ωB97M-V//ωB97X-D3(BJ) gives the gas-phase dissociative ionization e⁻ + GaMe(OMe) → Ga(OMe) + CH3⁺ + 2 e⁻ (remark: not checked against measurements) a thermochemical threshold Eth(0 K) of 10.58 eV.
CCSD(T)//ωB97X-D3(BJ) gives gaseous SnCl2(C2H4) (name: dichloro(ethylene)tin) (remark: not checked against measurements) an ionisation energy (vertical) of 9.58 eV, an IE_ad of 9.04 eV, a vertical electron affinity EA_v of 0.60 eV, an adiabatic electron affinity for forming the anion as weakly bound fragments of 1.44 eV and a vertical detachment energy (VDE) of the anion as a loosely bound fragment complex of 1.84 eV.